With B2GP-PLYP-D3(BJ)//ωB97X-D3(BJ), we obtain for the gas-phase dissociation Sc(NMe2)2(OH) → Sc(NMe2)2 + OH (remark: not checked against measurements) an energy required to break the bond at T = 0 K of 5.59 eV.

With r2SCAN+rVV10, we obtain for an isolated Fe adatom on clean β-Si$_{3}$N$_{4}$(0001) (remark: the surface is metastable, as it has a lower form) a d$_{TS}$(ad–N), shortest, lowest-barrier hop of 2.02 angstrom, a vertical distance above the clean surface's outermost atom at the saddle of the minimum-barrier hop of 0.42 angstrom, a Bader charge at the saddle point of the lowest-barrier hop of 1.14 e and an absolute value of the Hirshfeld-projected spin moment on the adatom, easiest-hop TS of 3.37 μB.

With HSEsol, we obtain for a substitutional Nb impurity at the Hf site complexed with a substitutional Sc impurity at the Hf site in monoclinic HfO$_{2}$ (most favourable atomic arrangement for each defect charge) (remark: not checked against measurements) a defect relaxation volume for q = 0 of -3.6 Å³, a slope of the defect formation energy versus biaxial strain in the (001) plane (tensile positive) for charge state 0 of 78 meV/% and a strain derivative of the defect formation energy under uniaxial tension along [100], charge state 0 of 20 meV/%.

Calculations on Al diffusion along the Σ13 (31-40)[0001] symmetric tilt grain boundary in hcp Ru with r²SCAN (remark: this method missed its lab check) yield a segregation energy from the energetically most favorable site in bulk ruthenium (negative if exothermic) of -0.74 eV.

Calculations on a vacancy on the Si sublattice complexed with a F interstitial defect in 4H-SiC in P6$_{3}$mc, No. 186 (Si_k site, net magnetic moment 1 μB when the charge is -2 and 0 μB when it is -3) with DD-r2SCAN (remark: such values missed their lab check) yield a vertical photoionization energy for electron emission from charge state -3 of 0.83 eV and a vertical optical emission energy, defect to valence band, charge -3 before capture of 2.68 eV.

With r²SCAN, we obtain for layered hexagonal (held flat) GaN with Mg on 25% of the cation sites and Mo on 8.33% of the cation sites (stress-free, one quasi-random Ga32Mg12Mo4N48 cell) (remark: not checked against measurements; an electronic state is unsure; a structure has almost no gap, so the k-mesh may be too coarse) a relative energy with respect to the wurtzite phase of 265.4 meV per formula unit.

Calculations on an ordered monolayer of the phosphonic acid C8H19O3P (R-PO(OH)2 → RPO3H* + ½ H2, R = octyl) on bare (100)-oriented TiC surface with BEEF-vdW on rev-vdW-DF2 geometries (remark: this kind of calculation missed its lab check) yield a SAM packing density with the lowest energy per adsorbate (3.06 vs 3.57 vs 4.29) of 3.57 molecules/nm².

With HSE, we obtain for a substitutional Be impurity at the Ga site complexed with a substitutional Fe impurity at the Ga site in β-Ga$_{2}$O$_{3}$ (charge -1, spin 5/2, on the Ga site with 4 O at a mean 1.84 Å and the Ga site with 6 O at a mean 2.00 Å, about C1 symmetry, nucleus: O with 2 Ga at 1.83 Å and 1 Fe at 1.97 Å, 1.97 Å from the atom with the most spin) an isotropic hyperfine parameter a for ¹⁷O of -16.0 MHz, an anisotropic part b of the ¹⁷O hyperfine interaction (A∥ = a$_{iso}$ + 2b) of -2.08 MHz, a ¹⁷O quadrupolar coupling constant C$_{Q}$ of 5.99 MHz, an asymmetry parameter η of 0.18, a Voronoi spin population of the atom of 0.102 electrons and a local s-channel spin population (PAW-sphere projection) of 0.009 electrons.

Calculations on a substitutional Zn impurity at the Al site complexed with a H interstitial defect in α-Al$_{2}$O$_{3}$ (charge +2, spin 1, about C1 symmetry, nucleus: O with 4 Al at 1.88 to 2.03 Å, 4.46 Å from the atom with the most spin) with HSE yield an isotropic hyperfine parameter a for ¹⁷O of -12.5 MHz, an anisotropic part b of the ¹⁷O hyperfine interaction (A∥ = a$_{iso}$ + 2b) of -14.4 MHz, a ¹⁷O quadrupolar coupling constant C$_{Q}$ of -1.24 MHz, an asymmetry parameter η of 0.82, a Voronoi spin population of the atom of 0.167 electrons and a local s-channel spin population (PAW-sphere projection) of 0.004 electrons.

With rev-vdW-DF2, we obtain for the reaction H2O* + O* → 2 OH* on Si-terminated TaSi2(10-12) precovered with 11.8 O per nm² (supercell area of 1.53 nm²) (remark: the layer has a lower arrangement that the search missed; the surface itself rearranges; the layer rearranges into a lower form than its reference; the barrier may be too low, as DFT didn't follow the whole path) an O-H bond length in the transition state (breaking bond) of 1.25 angstrom, a r(H···O) of the newly forming bond in the transition structure of 1.19 angstrom, an imaginary frequency of the transition state (magnitude, rigid slab) of 506 cm^-1, a net Bader charge on the adsorbate in the activated complex of -1.53 e and an E$_{ZPE}$(TS) − E$_{ZPE}$(IS) of -0.10 eV.

Calculations on the reaction Al(MeCp)(CH3)2* → Al(MeCp)(CH3)* + CH3* on Al-terminated D023-ZrAl3(110) with RPBE//rev-vdW-DF2 (remark: this method puts whole depositions too far uphill) yield a reaction energy with each species adsorbed separately of -0.35 eV.

Calculations on Si on O's site in bixbyite In2O3 in Ia-3 (charge +4, Si relaxed off the site, like an interstitial beside a vacancy, no free-carrier scattering, 1e20 defects/cm³, 300 K, relaxation-time approximation) with r2SCAN + T-matrix and Boltzmann transport (remark: this method missed its lab check on dopants that give free carriers; the defect's scattering is probably a little low) yield a frequency below which phonons carry 50% of the heat of 1.2 THz and a phonon mean free path (MFP) at which cumulative κ reaches 50% of the total of 93 nm.

With DD-RSH-CAM, we obtain for a W interstitial defect in normal spinel Al$_{2}$MgO$_{4}$ (remark: a lower state may be missing; spin-orbit coupling matters here, and is left out; less sure for a partly filled d or f shell; the host's gap may be too wide; this method missed its lab check) a (3+/4+) defect level above the top of the valence band of 3.82 eV, a (3+/4+) defect level below the bottom of the conduction band of 5.41 eV, a (2+/3+) defect level above the top of the valence band of 6.30 eV, a (2+/3+) defect level below the bottom of the conduction band of 2.94 eV, a (0/2+) defect level above the top of the valence band of 7.19 eV and a (0/2+) defect level below the bottom of the conduction band of 2.04 eV.

Calculations on NH$_{2}$NH adsorbed on the Mo(321) surface with 1.8 preadsorbed acetylacetonate ligands per nm² (1.67 nm² cell, acac: acetylacetonate) with optB88-vdW//rev-vdW-DF2 (remark: the same calculation in rev-vdW-DF2 missed its lab check on clean surfaces; the layer has a lower arrangement that the search missed) yield an E$_{f}$ (vs. NH$_{3}$(g), H$_{2}$(g)) of -0.23 eV.

Calculations on the reaction Ir(C2H4)2Cp(g) + 9/16 N2H4(g) → Ir(s) + 7/8 CpH(g) + 7/4 C2H4(g) + 9/8 HCN(g) + 15/16 H2(g) with CCSD(T) with measured sublimation enthalpies yield a ΔH(298 K) of reaction of 0.93 eV.

Calculations on ScAl$_{3}$ in Pm-3m, No. 221 (L1₂, sheared along [100] on (001), normal and other shear stresses relaxed) with RPBE (remark: not checked against measurements; in r2SCAN an instability sets in before the peak; the crystal gives way abruptly) yield a γ$_{eng}$ at τ$_{peak}$ of 29.8 %.